BaSr2CaCu (P4/mmm) was studied in DFT-r2SCAN, where its electric field gradient (EFG) V_zz at copper nuclei equals 2.93 ×10²¹ V/m², its EFG asymmetry parameter η at the Cu site equals 0.00, its magnitude of C_Q(Cu) equals 15.6 MHz and its maximum copper nuclear quadrupole resonance (NQR) frequency equals 7.80 MHz.
GaSnCl₃ (R-3, No. 148) was studied in r²SCAN+rVV10, where its electric field gradient (EFG) V_zz at chlorine nuclei equals 8.41 ×10²¹ V/m², its EFG asymmetry parameter η at the Cl site equals 0.55, its magnitude of C_Q(Cl) equals 16.6 MHz and its maximum chlorine nuclear quadrupole resonance (NQR) frequency equals 8.71 MHz.
Within DFT-r2SCAN, CrRuIr₂ (Pmm2, No. 25) is found to have an electric field gradient (EFG) V_zz at chromium nuclei of -0.63 ×10²¹ V/m², an EFG asymmetry parameter η at the Cr site of 0.72, a magnitude of C_Q(Cr) of 2.27 MHz, a maximum chromium nuclear quadrupole resonance (NQR) frequency of 1.23 MHz, an electric field gradient (EFG) V_zz at ruthenium nuclei of 2.24 ×10²¹ V/m² and an EFG asymmetry parameter η at the Ru site of 0.56.
Within DFT-r2SCAN, Ag3ZnGa3 (P63/m) is found to have an electric field gradient (EFG) V_zz at gallium nuclei of 3.67 ×10²¹ V/m², an EFG asymmetry parameter η at the Ga site of 0.21, a magnitude of C_Q(Ga) of 15.2 MHz and a maximum gallium nuclear quadrupole resonance (NQR) frequency of 7.65 MHz.
Within r²SCAN+rVV10, C₂₈H₁₂F₄N₄O₂S₂ (P-1, No. 2) is found to have an electric field gradient (EFG) V_zz at oxygen nuclei of 17.0 ×10²¹ V/m², an EFG asymmetry parameter η at the O site of 0.65, a magnitude of C_Q(O) of 10.5 MHz, a maximum oxygen nuclear quadrupole resonance (NQR) frequency of 2.94 MHz, an electric field gradient (EFG) V_zz at sulfur nuclei of 18.7 ×10²¹ V/m² and an EFG asymmetry parameter η at the S site of 0.94.
Zr₃NiSb₇ (Pnma, No. 62) was studied in DFT-r2SCAN, where its electric field gradient (EFG) V_zz at nickel nuclei equals 1.50 ×10²¹ V/m², its EFG asymmetry parameter η at the Ni site equals 0.75, its magnitude of C_Q(Ni) equals 5.86 MHz and its maximum nickel nuclear quadrupole resonance (NQR) frequency equals 3.19 MHz.
ZrTeSe2 (P21/m) was studied in r²SCAN+rVV10, where its electric field gradient (EFG) V_zz at zirconium nuclei equals 1.29 ×10²¹ V/m², its EFG asymmetry parameter η at the Zr site equals 0.63, its magnitude of C_Q(Zr) equals 5.50 MHz, its maximum zirconium nuclear quadrupole resonance (NQR) frequency equals 1.55 MHz, its electric field gradient (EFG) V_zz at tellurium nuclei equals 79.9 ×10²¹ V/m² and its EFG asymmetry parameter η at the Te site equals 0.04.
Within r²SCAN+rVV10, Sn₅AsTe₄ (I4, No. 79) is found to have an electric field gradient (EFG) V_zz at arsenic nuclei of -2.60 ×10²¹ V/m², an EFG asymmetry parameter η at the As site of 0.00, a magnitude of C_Q(As) of 19.6 MHz, a maximum arsenic nuclear quadrupole resonance (NQR) frequency of 9.78 MHz, an electric field gradient (EFG) V_zz at tellurium nuclei of -4.89 ×10²¹ V/m² and an EFG asymmetry parameter η at the Te site of 0.44.